Calculations on the reaction MoF6 → MoF5* + F* at a full inhibitor layer of (dimethylamino)trimethylsilane (bound by SiMe3(NMe2) + H* → SiC3H9* + C2H7N; 2.8 per nm²), less one molecule per cell, on amorphous SiO2 with 4.1 OH per nm² (1.45 nm² cell, gas at 10 Pa) with transition-state theory on optB88-vdW//r2SCAN+rVV10 (remark: not checked against measurements; an unconfirmed saddle; one patch of a glass that a learned potential made; the product can fall back, so it assumes a further step that takes 1 s; the slab has a lower form; with estimated vibrations) yield a log10 of the net rate per site in s⁻¹ at 250 °C, ignoring competing reactions of -6.4, a log10 of the net rate per site in s⁻¹ at 400 °C, ignoring competing reactions of -7.9 and a log10 of the net rate per site in s⁻¹ at 550 °C, ignoring competing reactions of -8.9.